DFT results

Crystal, Symmetry, Case, Functional, Remark, Result, experiment
WRu2Zn, P4/mmm, -, HSE12, -, DOS within ~0.2 eV of E_F 0.313 states/eV per atom; mean Fermi velocity ⟨v_F⟩ 4.225 10⁵ m/s; G_VRH 117.0 GPa; VRH Young's modulus 303.1 GPa; elastic tensor component C11 392.7 GPa; elastic tensor component C12 236.4 GPa, -
SrIr3Al2, P6/mmm, constrained to the SrIr3Ga2 lattice, r2SCAN, doubtful, DOS within ~0.2 eV of E_F 0.444 states/eV per atom, -
VCo4Al3, P4/mmm, -, WC, -, DOS within ~0.2 eV of E_F 0.674 states/eV per atom; spin polarisation in the vicinity of the Fermi level 50.74 %; maximum site-projected spin moment 0.674 Bohr magnetons, -
Y3Pd2Al, P4/mmm, -, HISS, -, DOS within ~0.2 eV of E_F 0.466 states/eV per atom, -
Mo2AlN, P63/mmc, on the lattice of Mo2CrN, r2SCAN, -, DOS within ~0.2 eV of E_F 0.809 states/eV per atom, -
ScCoC2, P4/nmm, -, SOGGA, -, DOS within ~0.2 eV of E_F 0.175 states/eV per atom, -
Ca2CrO4, I4/mmm, -, optPBE-vdW, -, DOS within ~0.2 eV of E_F 0.371 states/eV per atom; spin polarisation in the vicinity of the Fermi level 90.84 %; maximum site-projected spin moment 1.783 Bohr magnetons, -
Pt6GaGe, I-42m, "(001) biaxial strain, ε = -0.8%", PBEsol, -, DOS within ~0.2 eV of E_F 0.556 states/eV per atom; energy relative to the unstrained structure 1.574 meV per atom; average in-plane stress (tensile positive) -1.955 GPa, -
Cr6PdGa, Pm-3, -, LAK, "doubtful: a missing or small moment may come from starting with too little spin, or none", DOS within ~0.2 eV of E_F 0.947 states/eV per atom, -
AlB2, P6/mmm, +2% uniaxial strain along [1-100], HSE12, -, DOS within ~0.2 eV of E_F 0.101 states/eV per atom; energy relative to the unstrained structure 6.312 meV per atom; axial stress under uniaxial loading (tensile positive) 11.96 GPa, -
Ti2MoSe2Te4, P3m1, -, PBEsol, -, DOS within ~0.2 eV of E_F 0.554 states/eV per atom, -
TiNb3P4, Pmm2, -, r2SCAN+D3(BJ)-ATM, -, DOS within ~0.2 eV of E_F 0.477 states/eV per atom, -
W5Rh, P4/mmm, constrained to the Cr5Rh lattice, rMS-RPBEl, -, DOS within ~0.2 eV of E_F 0.676 states/eV per atom, -
HfPo, F-43m, -, r2SCAN, -, DOS within ~0.2 eV of E_F 1.924 states/eV per atom; energy relative to the NiAs-type phase 793.6 meV per atom, -
Cr3Au5, Cmmm, "(001) biaxial strain, ε = +3%", PBEsol, not the ground state, DOS within ~0.2 eV of E_F 0.820 states/eV per atom; spin polarisation in the vicinity of the Fermi level 46.85 %; maximum site-projected spin moment 3.601 Bohr magnetons; energy relative to the unstrained structure 12.97 meV per atom; average in-plane stress (tensile positive) 3.992 GPa, -
La2Ir3CdSi4, P-4m2, P = 1.5 GPa, PBEsol, -, DOS within ~0.2 eV of E_F 0.611 states/eV per atom, -
Ru3As, Pm-3n, -, PBEsol, -, DOS within ~0.2 eV of E_F 1.664 states/eV per atom, -
Fe6Co, R-3m, P = 4.5 GPa, HSE06, -, DOS within ~0.2 eV of E_F 0.431 states/eV per atom; spin polarisation in the vicinity of the Fermi level -56.90 %; maximum site-projected spin moment 2.988 Bohr magnetons, -
TaZrInAl, P4mm, -, LDA, doubtful, DOS within ~0.2 eV of E_F 0.568 states/eV per atom; mean Fermi velocity ⟨v_F⟩ 3.873 10⁵ m/s, -
Ag2Te3, Fdd2, +5.4% shear strain between [001] and [100], PBEsol, -, DOS within ~0.2 eV of E_F 0.137 states/eV per atom; energy relative to the unstrained structure 4.275 meV per atom; shear stress σ_s 0.857 GPa, -
Ru3Co4Sn2, P-3m1, -, optB86b-vdW, not the ground state, DOS within ~0.2 eV of E_F 1.313 states/eV per atom; spin polarisation in the vicinity of the Fermi level -18.29 %; maximum site-projected spin moment 1.263 Bohr magnetons, -
TaNbSi3C5, P3m1, "ε = +2% along [1-100], all other strain components zero", r2SCAN, -, DOS within ~0.2 eV of E_F 0.300 states/eV per atom; energy relative to the unstrained structure 5.927 meV per atom; axial stress under uniaxial loading (tensile positive) 8.023 GPa, -
PtC (platinum carbide), R-3m, constrained to the PtB lattice, r2SCAN-L, -, DOS within ~0.2 eV of E_F 0.396 states/eV per atom; mean Fermi velocity ⟨v_F⟩ 5.315 10⁵ m/s, -
AgInGa5, P4/mmm, "(110) biaxial strain, ε = -1.2%", HSEsol+SOC, -, DOS within ~0.2 eV of E_F 0.252 states/eV per atom; energy relative to the unstrained structure 0.104 meV per atom; average in-plane stress (tensile positive) -0.322 GPa, -
TiMo5, Cmmm, -, PBEsol, -, "DOS within ~0.2 eV of E_F 0.471 states/eV per atom; G_VRH 110.0 GPa; VRH Young's modulus 287.9 GPa; Poisson's ratio from the Hill-averaged bulk and shear moduli 0.309; longitudinal sound speed in the polycrystalline material 6.452 km s⁻¹; speed of sound (shear waves, polycrystal) 3.391 km s⁻¹", -
FeCo, R-3m, on the lattice of FePt, r2SCAN, -, DOS within ~0.2 eV of E_F 0.782 states/eV per atom; mean Fermi velocity ⟨v_F⟩ 3.584 10⁵ m/s; spin polarisation in the vicinity of the Fermi level -64.51 %; maximum site-projected spin moment 3.150 Bohr magnetons, "unstrained FeCo (CuZn type, Pm-3m): ordered moment = 3 μB (for Fe, ordered state)"
FeRhPdGa, F-43m, -, revTPSS, -, DOS within ~0.2 eV of E_F 0.852 states/eV per atom; mean Fermi velocity ⟨v_F⟩ 2.479 10⁵ m/s; spin polarisation in the vicinity of the Fermi level -59.36 %; maximum site-projected spin moment 3.061 Bohr magnetons, -
TaCo2In, P4/mmm, -, HSE06, -, DOS within ~0.2 eV of E_F 0.234 states/eV per atom; spin polarisation in the vicinity of the Fermi level 44.59 %; maximum site-projected spin moment 1.429 Bohr magnetons, -
NaCl-type indium monotelluride, -, -, HSE06, -, DOS within ~0.2 eV of E_F 0.431 states/eV per atom; mean Fermi velocity ⟨v_F⟩ 10.63 10⁵ m/s, -
FeCo3N, Pm-3m, +1.2% uniaxial strain along [110], LDA, -, DOS within ~0.2 eV of E_F 0.874 states/eV per atom; spin polarisation in the vicinity of the Fermi level -65.81 %; maximum site-projected spin moment 2.990 Bohr magnetons, -
Sr3Mn2O5, Immm, -, PBEsol, -, DOS within ~0.2 eV of E_F 0.168 states/eV per atom; spin polarisation in the vicinity of the Fermi level -21.64 %; maximum site-projected spin moment 3.134 Bohr magnetons, -
Ce2HfN2S2, I4/mmm, -, TASK, -, DOS within ~0.2 eV of E_F 0.991 states/eV per atom; spin polarisation in the vicinity of the Fermi level 99.95 %; maximum site-projected spin moment 0.985 Bohr magnetons, -